DFT results

Compound	Case	Method	Remark	ΔE_seg for the lowest-energy segregation site, bulk IrAl substitutional reference (negative = attractive) [eV]
substitutional Ta on the Ir site at the Σ3 (111)[1-10] symmetric tilt grain boundary of CsCl-type IrAl	one solute atom per 0.62 nm²	DFT-PBEsol	not checked against measurements	-1.27